Formula	System	Functional	Result
aqueous [TiOCl2(OH)(H2O)2]⁻	distorted octahedral, singlet	ωB97M-V/SMD//B3LYP-D4 with no outer waters	Wiberg bond order from Ti to Cl 0.54; Wiberg bond order from Ti to oxo 1.90; Wiberg bond order from Ti to hydroxide 0.87; lowest Wiberg bond order from Ti to water 0.12; highest Wiberg bond order from Ti to water 0.24
[TiOCl(H2O)4]+ in water	geometry: distorted octahedral, multiplicity: 1	ωB97M-V/SMD//B3LYP-D4 with no outer waters	Wiberg bond order from Ti to Cl 0.73; Wiberg bond order from Ti to oxo 2.06; lowest Wiberg bond order from Ti to water 0.16; highest Wiberg bond order from Ti to water 0.38